DFT results

HfTe (space group P4/nmm, No. 129) | rev-vdW-DF2 | V/N: 24.3 Å³ per atom
Fe7Al3 (space group R-3m, No. 166), double counting: fixed, bands: pbesol, kelvin: 600 | PBEsol+DMFT at 600 K with a fixed double counting | magnetic-ion contribution to the states at the poorer edge of the DMFT gap (0 if there is no gap or a wide band sets it): 0.00 % | average long-lived magnetic moment of the Fe atoms from DMFT: 1.32 μB
Ca3FeRhO6 (space group R-3c) | HSE06 hybrid DFT | calculated VBM–CBM gap: 2.81 eV
Ti5ON4 (space group Immm, No. 71), (010) facet | r2SCAN meta-GGA | WF: 2.61 eV
Sr3As2O6 (space group P-1, No. 2) | HSE06 hybrid DFT | calculated min. direct gap: 4.66 eV
Cu2MgO3 (space group Pmmn) | r2SCAN meta-GGA | maximum local moment m_max: 0.56 μB | μ_0M: 0.00 T | ferromagnetic stabilization energy relative to the lowest competing magnetic order: -115 meV per magnetic atom [expt.: ordered moment = 0.32 μB (for Cu, very low temperature)]
GdBi3Fe4O12 (space group Pm, No. 6) | r2SCAN+U (remark: the magnetic order is undecided) | magnetic moment: 0.35 μB/atom
YAgTe2 (space group P-42_1m, No. 113) | r2SCAN+rVV10 | V/N: 29.3 Å³ per atom